Simulation summary

solid solution of technetium in gold by r2SCAN => slope of the stacking-fault energy 3.009 mJ/m² per at.%, stacking-fault energy of the pure metal 32.428 mJ/m², volume added per dissolved atom -0.630 Å³
solid solution of aluminum in silver by r2SCAN => slope of the stacking-fault energy -0.840 mJ/m² per at.%, stacking-fault energy of the pure metal 18.212 mJ/m², volume added per dissolved atom -2.461 Å³
solid solution of palladium in ruthenium by r2SCAN => slope of the stacking-fault energy -25.031 mJ/m² per at.%, stacking-fault energy of the pure metal 702.062 mJ/m², volume added per dissolved atom 1.196 Å³
solid solution of germanium in copper by r2SCAN => slope of the stacking-fault energy -5.453 mJ/m² per at.%, stacking-fault energy of the pure metal 51.074 mJ/m², volume added per dissolved atom 3.679 Å³
solid solution of aluminum in gold by r2SCAN => slope of the stacking-fault energy -1.716 mJ/m² per at.%, stacking-fault energy of the pure metal 32.428 mJ/m², volume added per dissolved atom -2.907 Å³
W in Ag by r2SCAN => slope of the stacking-fault energy 1.643 mJ/m² per at.%, stacking-fault energy of the pure metal 18.212 mJ/m², volume added per dissolved atom -0.340 Å³
solid solution of magnesium in copper by r2SCAN => slope of the stacking-fault energy -2.523 mJ/m² per at.%, stacking-fault energy of the pure metal 51.074 mJ/m², volume added per dissolved atom 5.379 Å³
solid solution of iodine in silver by r2SCAN => slope of the stacking-fault energy -3.227 mJ/m² per at.%, stacking-fault energy of the pure metal 18.212 mJ/m², volume added per dissolved atom 17.072 Å³
solid solution of germanium in gold by r2SCAN => slope of the stacking-fault energy -3.837 mJ/m² per at.%, stacking-fault energy of the pure metal 32.428 mJ/m², volume added per dissolved atom 0.752 Å³
solid solution of gallium in ruthenium by r2SCAN => slope of the stacking-fault energy -36.799 mJ/m² per at.%, stacking-fault energy of the pure metal 702.062 mJ/m², volume added per dissolved atom 0.881 Å³
solid solution of palladium in gold by r2SCAN => slope of the stacking-fault energy 2.693 mJ/m² per at.%, stacking-fault energy of the pure metal 32.428 mJ/m², volume added per dissolved atom -2.882 Å³
solid solution of lead in copper by r2SCAN => slope of the stacking-fault energy -6.240 mJ/m² per at.%, stacking-fault energy of the pure metal 51.074 mJ/m², volume added per dissolved atom 14.297 Å³
Sr in Ru by r2SCAN => slope of the stacking-fault energy -60.896 mJ/m² per at.%, stacking-fault energy of the pure metal 702.062 mJ/m², volume added per dissolved atom 11.875 Å³
Fe in Ru by r2SCAN => slope of the stacking-fault energy -18.061 mJ/m² per at.%, stacking-fault energy of the pure metal 702.062 mJ/m², volume added per dissolved atom -1.181 Å³
solid solution of zirconium in gold by r2SCAN => slope of the stacking-fault energy 0.579 mJ/m² per at.%, stacking-fault energy of the pure metal 32.428 mJ/m², volume added per dissolved atom 3.695 Å³
solid solution of iridium in copper by r2SCAN => slope of the stacking-fault energy 2.669 mJ/m² per at.%, stacking-fault energy of the pure metal 51.074 mJ/m², volume added per dissolved atom 3.794 Å³
solid solution of zirconium in titanium by r2SCAN => slope of the stacking-fault energy -3.190 mJ/m² per at.%, stacking-fault energy of the pure metal 349.498 mJ/m², volume added per dissolved atom 6.159 Å³
Na in Ru by r2SCAN => slope of the stacking-fault energy -52.553 mJ/m² per at.%, stacking-fault energy of the pure metal 702.062 mJ/m², volume added per dissolved atom 3.106 Å³
solid solution of vanadium in titanium by r2SCAN => slope of the stacking-fault energy -14.156 mJ/m² per at.%, stacking-fault energy of the pure metal 349.498 mJ/m², volume added per dissolved atom -2.338 Å³
solid solution of titanium in silver by r2SCAN => slope of the stacking-fault energy 2.461 mJ/m² per at.%, stacking-fault energy of the pure metal 18.212 mJ/m², volume added per dissolved atom 0.400 Å³
solid solution of sodium in copper by r2SCAN => slope of the stacking-fault energy -2.788 mJ/m² per at.%, stacking-fault energy of the pure metal 51.074 mJ/m², volume added per dissolved atom 7.102 Å³
solid solution of lithium in gold by r2SCAN => slope of the stacking-fault energy 0.911 mJ/m² per at.%, stacking-fault energy of the pure metal 32.428 mJ/m², volume added per dissolved atom -3.859 Å³
solid solution of beryllium in silver by r2SCAN => slope of the stacking-fault energy -0.036 mJ/m² per at.%, stacking-fault energy of the pure metal 18.212 mJ/m², volume added per dissolved atom -7.069 Å³
solid solution of mercury in copper by r2SCAN => slope of the stacking-fault energy -2.886 mJ/m² per at.%, stacking-fault energy of the pure metal 51.074 mJ/m², volume added per dissolved atom 9.758 Å³
Tl in Ag by r2SCAN => slope of the stacking-fault energy -1.206 mJ/m² per at.%, stacking-fault energy of the pure metal 18.212 mJ/m², volume added per dissolved atom 7.466 Å³
Br in Ru by r2SCAN => slope of the stacking-fault energy -49.081 mJ/m² per at.%, stacking-fault energy of the pure metal 702.062 mJ/m², volume added per dissolved atom 5.021 Å³
solid solution of indium in ruthenium by r2SCAN => slope of the stacking-fault energy -44.709 mJ/m² per at.%, stacking-fault energy of the pure metal 702.062 mJ/m², volume added per dissolved atom 5.855 Å³
solid solution of tin in gold by r2SCAN => slope of the stacking-fault energy -4.846 mJ/m² per at.%, stacking-fault energy of the pure metal 32.428 mJ/m², volume added per dissolved atom 5.087 Å³
Pd in Cu by r2SCAN => slope of the stacking-fault energy 0.920 mJ/m² per at.%, stacking-fault energy of the pure metal 51.074 mJ/m², volume added per dissolved atom 4.031 Å³
solid solution of antimony in ruthenium by r2SCAN => slope of the stacking-fault energy -41.805 mJ/m² per at.%, stacking-fault energy of the pure metal 702.062 mJ/m², volume added per dissolved atom 5.921 Å³
solid solution of thallium in titanium by r2SCAN => slope of the stacking-fault energy -27.051 mJ/m² per at.%, stacking-fault energy of the pure metal 349.498 mJ/m², volume added per dissolved atom 4.561 Å³
Pb in Ag by r2SCAN => slope of the stacking-fault energy -1.489 mJ/m² per at.%, stacking-fault energy of the pure metal 18.212 mJ/m², volume added per dissolved atom 10.377 Å³